DFT results

single gas-phase pair of neutral Ti and Ru atoms, lowest electronic state found by scalar-relativistic r2SCAN -> energy of the second-lowest electron configuration found relative to the lowest at r = 0.3 Å 0.13 eV, energy of the second-lowest electron configuration found relative to the lowest at r = 0.35 Å 0.12 eV, energy of the second-lowest electron configuration found relative to the lowest at r = 0.4 Å 0.66 eV, energy of the second-lowest electron configuration found relative to the lowest at r = 0.45 Å 0.91 eV, energy of the second-lowest electron configuration found relative to the lowest at r = 0.5 Å 0.63 eV, energy of the second-lowest electron configuration found relative to the lowest at r = 0.6 Å 0.36 eV